Compound	Space group	System	Method	Remark	Result
ZrB2	P6/mmm	AlB2-type structure, in tension along [2-1-10], other stresses relaxed	DFT-PBEsol	the same calculation in r2SCAN missed its lab check; in r2SCAN an instability sets in before the peak	ideal tensile strength σ_ideal at the first Cauchy stress maximum 63.0 GPa
the Σ3 (11-1)/(-1-15)[1-10] asymmetric tilt grain boundary in fcc Cu	-	pulled along its normal at 0 K with the lateral lattice held, 39-site bicrystal 2.5 Å across at its narrowest with boundaries 14 Å apart, 450 eV cutoff	DFT-r2SCAN	not checked against measurements; usually a few % past an instability	maximum normal stress in a first-principles tensile test 17.3 GPa